[r2SCAN+D4] LaAsS (Pnma, #62): formation enthalpy = -1.93 eV/atom
[DFT-r2SCAN] TlCuHfSe3 (Cmcm, #63): electron effective mass m* = 0.63 mₑ
[r2SCAN+rVV10] Si(OH)2F2 (Pbca, #61): magnetization M = 0.00 μB per atom
[vdW-DF3-opt2] HgPO2F2 (P-1, #2): crystal density = 5.13 g/cm^3, energy above the lowest-energy combination of other phases = -6 meV/atom
[DFT-r2SCAN] CaGaC3 (P6/mmm): hyperbolic bandwidth = 0.00 eV, metric chroma (C*) = 6, CIELAB L* = 71, redness (a*) = -5, CIE 1976 colour parameter b* = -1, minimum plasma energy over polarizations = 1.81 eV
[r2SCAN+rVV10] NaCaTa2O6 (Cmmm, #65): formation enthalpy = -3.06 eV/atom
[r2SCAN+rVV10] Ba2Ge3Te (Cmcm, #63): ħω_p (max) = 6.89 eV, ratio of the highest to the intermediate plasma energy ħω_p = 3.5
[r2SCAN, of the electrons alone, at long wavelengths] Tl3BO3 (P63/m): linear birefringence = 0.055, RI = 2.400